Calculated properties

Crystal & Space group & Method & G [GPa] & Modulus of elasticity in tension [GPa] & Lateral contraction ratio ν & ρ [g/cm^3] & Bulk modulus B [GPa] & Universal elastic anisotropy (A$_{U}$) & experimental value \\
\hline
Mn$_{3}$N$_{2}$ (manganese(II) nitride) & R-3c, no. 167 & r2SCAN meta-GGA & 69.3 & 171 & 0.23 & 5.96 & 106 & 0.09 & - \\
Pd$_{3}$RhTe$_{6}$ & R3, no. 146 & r2SCAN meta-GGA & 18.8 & 52.4 & 0.40 & 8.05 & 80.0 & 1.3 & - \\
Ta$_{3}$B$_{4}$ & Immm, no. 71 & r2SCAN meta-GGA & 225 & 542 & 0.21 & 13.5 & 309 & 0.12 & density = 13.6 g/cm³ (Nb3B4 type, X-ray) \\
YPt$_{9}$Ga$_{2}$ & P4/mmm, no. 123 & r2SCAN meta-GGA & 69.6 & 189 & 0.36 & 17.5 & 217 & 0.32 & - \\